| Compound | System | Method | Remark | Lower bound on log10 of the TiN(100):Si3N4 uptake-rate ratio at 150 °C | Lower bound on log10 of the TiN(100):Si3N4 uptake-rate ratio at 250 °C | Lower bound on log10 of the TiN(100):Si3N4 uptake-rate ratio at 350 °C | Upper limit of the base-10 logarithm of the uptake rate on TiN(100) relative to Si3N4 at 150 °C | Upper limit of the base-10 logarithm of the uptake rate on TiN(100) relative to Si3N4 at 250 °C | Upper limit of the base-10 logarithm of the uptake rate on TiN(100) relative to Si3N4 at 350 °C |
|---|---|---|---|---|---|---|---|---|---|
| clean TiN(100) versus NH2/NH-terminated amorphous Si3N4 (4.3 and 4.3 nm⁻², respectively) | initial uptake of RuO4 after the inhibitor thiophene (100 Pa; a layer with a one-molecule gap in each cell wherever it stays), 10 Pa precursor partial pressure | transition-state theory on r2SCAN+rVV10 (no better than guessing on published processes) | this method missed its lab check on sticking probabilities; first steps on ideal surfaces, not a film's selectivity; one patch of a glass that a learned potential made; the limits are for a further step that takes 1 s or no time; the slab has a lower form; this approach missed its lab check on selectivity | 7.5 | 6.9 | 6.4 | 10.4 | 9.2 | 8.4 |